DFT results

At the PBEsol (partly with r²SCAN force constants) + T-matrix and Boltzmann transport level, a Ti substitutional on C in beta-SiC (q = +2, Ti relaxed off-site to a vacancy–interstitial-like geometry, no electron–phonon scattering, defect density 1e20 cm⁻³, T = 300 K, relaxation time approximation) (remark: the same calculation in r2SCAN missed its lab check on dopants that give free carriers; the defect's scattering is probably a little low; may not be converged in the phonon mesh; from a small supercell, whose images affect the defect strongly) shows a phonon frequency (below which 50% of the heat is carried) of 1.8 THz and a phonon mean free path (below which 50% of the heat is carried) of 2700 nm.
According to r²SCAN + T-matrix and Boltzmann transport, a H substitutional on N in wurtzite AlN (1×10²⁰ cm⁻³ neutral defects, hydrogen relaxed off-site into a vacancy–interstitial-like configuration, at 300 K in the relaxation time approximation) (remark: this method missed its lab check) has a phonon frequency (below which 50% of the heat is carried) of 3.3 THz and a phonon mean free path (below which 50% of the heat is carried) of 290 nm.
At the PBEsol (partly with r²SCAN force constants) + T-matrix and Boltzmann transport level, Ru on a lattice site in c-Si (BTE-RTA at 300 K, neutral defect density of 1e20 cm^-3) (remark: the same calculation in r2SCAN missed its lab check; from a small supercell, whose images affect the defect strongly) shows a phonon frequency (below which 50% of the heat is carried) of 1.5 THz and a phonon mean free path (below which 50% of the heat is carried) of 1100 nm.
At the r²SCAN + T-matrix and Boltzmann transport level, a B substitutional on P in zinc-blende InP [F-43m] (charge state -2, free-carrier scattering neglected, defect concentration 1 × 10²⁰ cm⁻³, T = 300 K, RTA) (remark: this method missed its lab check on dopants that give free carriers; the defect's scattering is probably a little low) shows a phonon frequency (below which 50% of the heat is carried) of 1.3 THz and a phonon mean free path (below which 50% of the heat is carried) of 640 nm.
At the PBEsol (partly with r²SCAN force constants) + T-matrix and Boltzmann transport level, Cu on a lattice site in C [Fd-3m] (RTA at 300 K, 1×10^20 uncharged defects per cm³, each with 3 unpaired electrons) (remark: the same calculation in r2SCAN missed its lab check; leaves out scattering by the defect's spin or reorientation; from a small supercell, whose images affect the defect strongly) shows a phonon frequency (below which 50% of the heat is carried) of 10 THz and a phonon mean free path (below which 50% of the heat is carried) of 220 nm.
At the PBEsol (partly with r²SCAN force constants) + T-matrix and Boltzmann transport level, an interstitial H atom in zinc-blende BP [F-43m] (charge state -1, free-carrier scattering neglected, defect concentration 1 × 10²⁰ cm⁻³, T = 300 K, RTA) (remark: the same calculation in r2SCAN missed its lab check on dopants that give free carriers; from a small supercell, whose images affect the defect strongly) shows a phonon frequency (below which 50% of the heat is carried) of 4.0 THz and a phonon mean free path (below which 50% of the heat is carried) of 970 nm.
At the HSE06 (partly with r²SCAN force constants) + T-matrix and Boltzmann transport level, a F substitutional on O in monoclinic HfO2 [P21/c] (threefold-coordinated O site, +1 charge state, free-carrier scattering neglected, defect concentration 1×10²⁰ cm⁻³, T = 300 K, RTA) (remark: the same calculation in r2SCAN missed its lab check on dopants that give free carriers; the defect's scattering is probably a little low; the host's anharmonic force constants fit less well than usual) shows a phonon frequency (below which 50% of the heat is carried) of 2.3 THz and a phonon mean free path (below which 50% of the heat is carried) of 42 nm.
At the PBEsol (partly with r²SCAN force constants) + T-matrix and Boltzmann transport level, a Ge substitutional on Mg in Mg1 O1 [Fm-3m] (BTE-RTA at 300 K, neutral defect density of 1e20 cm^-3) (remark: the same calculation in r2SCAN missed its lab check) shows a phonon frequency (below which 50% of the heat is carried) of 6.3 THz and a phonon mean free path (below which 50% of the heat is carried) of 27 nm.
According to PBEsol (partly with r²SCAN force constants) + T-matrix and Boltzmann transport, a Pt substitutional on Ga in wurtzite GaN (RTA at 300 K, 1×10^20 uncharged defects per cm³, each with 3 unpaired electrons) (remark: the same calculation in r2SCAN missed its lab check; leaves out scattering by the defect's spin or reorientation) has a phonon frequency (below which 50% of the heat is carried) of 3.6 THz and a phonon mean free path (below which 50% of the heat is carried) of 130 nm.
According to PBEsol (partly with r²SCAN force constants) + T-matrix and Boltzmann transport, an As substitutional on Al in zinc-blende AlP (BTE-RTA at 300 K, neutral defect density of 1e20 cm^-3) (remark: the same calculation in r2SCAN missed its lab check; from a small supercell, whose images affect the defect strongly) has a phonon frequency (below which 50% of the heat is carried) of 3.1 THz and a phonon mean free path (below which 50% of the heat is carried) of 72 nm.
At the r²SCAN + T-matrix and Boltzmann transport level, an Y substitutional on Si in zinc-blende Ge0.5Si0.5 [F-43m] (ordered approximant, charge state q = +1, with Y off-centering, 1 x 10^20 defects per cm³, RTA solution at T = 300 K, electron–phonon scattering not included) (remark: this method missed its lab check on dopants that give free carriers; rough, as its electronic state depends on the k-points; the real, disordered material conducts heat much less well; sensitive to a small gap between the defect's levels) shows a phonon frequency (below which 50% of the heat is carried) of 1.2 THz and a phonon mean free path (below which 50% of the heat is carried) of 640 nm.
According to HSE06 (partly with r²SCAN force constants) + T-matrix and Boltzmann transport, a Mg substitutional on Ga in Ga1 In1 O4 Zn1 [R3m] (single-mode RTA at T = 300 K, ordered approximant, net defect charge -1 e, 1×10²⁶ defects/m³, e-ph scattering omitted) (remark: the same calculation in r2SCAN missed its lab check on dopants that give free carriers; the defect's scattering is probably a little low; the real, disordered material conducts heat much less well) has a phonon frequency (below which 50% of the heat is carried) of 1.8 THz and a phonon mean free path (below which 50% of the heat is carried) of 170 nm.